First-principles data

formula; space group; system; theory; ¹¹B quadrupolar coupling constant CQ [MHz]; asymmetry of the EFG tensor; N↑ − N↓ in the atom's Voronoi cell [electrons]; PAW-sphere s spin population of the atom [electrons]; p-projected spin magnetization within the atom's PAW sphere [electrons]
h-boron nitride; P63/mmc; Mg–B complex (Mg_B–B_N), at the measured lattice, charge +2, spin 1/2, about Cs symmetry, nucleus: B with 2 N at 1.42 to 1.48 Å, 2.9 Å from the atom with the most spin, mean of 2 alike; HSE06 hybrid DFT; 3.06; 0.79; 0.077; 0.001; 0.017